Simulation summary

scalar-relativistic r2SCAN run on two-atom system of uncharged Y and Cs in free space, unrestricted formalism, lowest electronic state obtained finished: ⟨S**2⟩ at r = 0.35 Å = 2.01, ⟨S**2⟩ at r = 0.4 Å = 2.01, ⟨S**2⟩ at r = 0.45 Å = 2.01, ⟨S**2⟩ at r = 0.5 Å = 2.09, ⟨S**2⟩ at r = 0.6 Å = 1.05, ⟨S**2⟩ at r = 0.7 Å = 0.00
scalar-relativistic r2SCAN run on an isolated pair of neutral Cs and Ta atoms, lowest electronic state found, spin-unrestricted finished: ⟨S**2⟩ at r = 2.6 Å = 6.04, ⟨S**2⟩ at r = 2.8 Å = 6.05
scalar-relativistic r2SCAN run on two-atom system of uncharged Se and Au in free space, unrestricted formalism, lowest electronic state obtained finished: ⟨S**2⟩ at r = 0.8 Å = 0.75, ⟨S**2⟩ at r = 0.9 Å = 0.75, ⟨S**2⟩ at r = 1 Å = 0.75, ⟨S**2⟩ at r = 1.1 Å = 0.75, ⟨S**2⟩ at r = 1.2 Å = 0.75, ⟨S**2⟩ at r = 1.3 Å = 0.76
scalar-relativistic r2SCAN run on an isolated pair of neutral Rb and Y atoms, lowest electronic state found, spin-unrestricted finished: ⟨S**2⟩ at r = 0.3 Å = 1.00, ⟨S**2⟩ at r = 0.35 Å = 0.00, ⟨S**2⟩ at r = 0.4 Å = 0.00, ⟨S**2⟩ at r = 0.45 Å = 0.00, ⟨S**2⟩ at r = 0.5 Å = 2.00, ⟨S**2⟩ at r = 0.6 Å = 0.00
scalar-relativistic r2SCAN run on an isolated pair of neutral He and V atoms, lowest electronic state found, spin-unrestricted finished: ⟨S**2⟩ at r = 0.25 Å = 0.75, ⟨S**2⟩ at r = 0.3 Å = 0.75, ⟨S**2⟩ at r = 0.35 Å = 0.76, ⟨S**2⟩ at r = 0.4 Å = 0.76, ⟨S**2⟩ at r = 0.45 Å = 0.76, ⟨S**2⟩ at r = 0.5 Å = 1.06
scalar-relativistic r2SCAN run on an isolated pair of neutral Ne and In atoms, lowest electronic state found, spin-unrestricted finished: ⟨S**2⟩ at r = 3 Å = 0.76
scalar-relativistic r2SCAN run on two-atom system of uncharged Ca and Fe in free space, unrestricted formalism, lowest electronic state obtained finished: ⟨S**2⟩ at r = 0.5 Å = 2.01, ⟨S**2⟩ at r = 0.6 Å = 0.00, ⟨S**2⟩ at r = 0.7 Å = 0.00, ⟨S**2⟩ at r = 0.8 Å = 0.00, ⟨S**2⟩ at r = 0.9 Å = 0.00, ⟨S**2⟩ at r = 1 Å = 0.00
scalar-relativistic r2SCAN run on two-atom system of uncharged B and P in free space, unrestricted formalism, lowest electronic state obtained finished: ⟨S**2⟩ at r = 0.07 Å = 2.00, ⟨S**2⟩ at r = 0.1 Å = 2.00, ⟨S**2⟩ at r = 0.125 Å = 2.00, ⟨S**2⟩ at r = 0.15 Å = 0.36, ⟨S**2⟩ at r = 0.2 Å = 0.00, ⟨S**2⟩ at r = 0.25 Å = 0.00
scalar-relativistic r2SCAN run on two-atom system of uncharged Al and S in free space, unrestricted formalism, lowest electronic state obtained finished: ⟨S**2⟩ at r = 0.125 Å = 0.75, ⟨S**2⟩ at r = 0.15 Å = 0.75, ⟨S**2⟩ at r = 0.2 Å = 0.75, ⟨S**2⟩ at r = 0.25 Å = 0.75, ⟨S**2⟩ at r = 0.3 Å = 1.48, ⟨S**2⟩ at r = 0.35 Å = 3.76
scalar-relativistic r2SCAN run on two-atom system of uncharged Be and Rb in free space, unrestricted formalism, lowest electronic state obtained finished: ⟨S**2⟩ at r = 1.4 Å = 3.75, ⟨S**2⟩ at r = 1.5 Å = 3.75, ⟨S**2⟩ at r = 1.6 Å = 3.75, ⟨S**2⟩ at r = 1.8 Å = 3.75, ⟨S**2⟩ at r = 2 Å = 0.78, ⟨S**2⟩ at r = 2.2 Å = 0.78
scalar-relativistic r2SCAN run on two-atom system of uncharged Ca and Sn in free space, unrestricted formalism, lowest electronic state obtained finished: ⟨S**2⟩ at r = 1.2 Å = 0.00, ⟨S**2⟩ at r = 1.3 Å = 0.00, ⟨S**2⟩ at r = 1.4 Å = 0.00, ⟨S**2⟩ at r = 1.5 Å = 0.00, ⟨S**2⟩ at r = 1.6 Å = 0.00, ⟨S**2⟩ at r = 1.8 Å = 0.00
scalar-relativistic r2SCAN run on two-atom system of uncharged Li and Kr in free space, unrestricted formalism, lowest electronic state obtained finished: ⟨S**2⟩ at r = 0.35 Å = 0.76, ⟨S**2⟩ at r = 0.4 Å = 0.76, ⟨S**2⟩ at r = 0.45 Å = 0.76, ⟨S**2⟩ at r = 0.5 Å = 0.76, ⟨S**2⟩ at r = 0.6 Å = 0.76, ⟨S**2⟩ at r = 0.7 Å = 0.76
scalar-relativistic r2SCAN run on two-atom system of uncharged Xe and Bi in free space, unrestricted formalism, lowest electronic state obtained finished: ⟨S**2⟩ at r = 0.9 Å = 1.76, ⟨S**2⟩ at r = 1 Å = 0.76, ⟨S**2⟩ at r = 1.1 Å = 0.76, ⟨S**2⟩ at r = 1.2 Å = 0.76, ⟨S**2⟩ at r = 1.3 Å = 0.76, ⟨S**2⟩ at r = 1.4 Å = 0.76
scalar-relativistic r2SCAN run on an isolated pair of neutral Y and Zr atoms, lowest electronic state found, spin-unrestricted finished: ⟨S**2⟩ at r = 0.3 Å = 0.75, ⟨S**2⟩ at r = 0.35 Å = 0.75, ⟨S**2⟩ at r = 0.4 Å = 0.75, ⟨S**2⟩ at r = 0.45 Å = 0.76, ⟨S**2⟩ at r = 0.5 Å = 0.76, ⟨S**2⟩ at r = 0.6 Å = 0.76
scalar-relativistic r2SCAN run on an isolated pair of neutral Ni and Sr atoms, lowest electronic state found, spin-unrestricted finished: ⟨S**2⟩ at r = 0.25 Å = 0.00, ⟨S**2⟩ at r = 0.3 Å = 2.01, ⟨S**2⟩ at r = 0.35 Å = 2.01, ⟨S**2⟩ at r = 0.4 Å = 2.02, ⟨S**2⟩ at r = 0.45 Å = 2.01, ⟨S**2⟩ at r = 0.5 Å = 2.03
scalar-relativistic r2SCAN run on two-atom system of uncharged In and Tl in free space, unrestricted formalism, lowest electronic state obtained finished: ⟨S**2⟩ at r = 2.6 Å = 2.01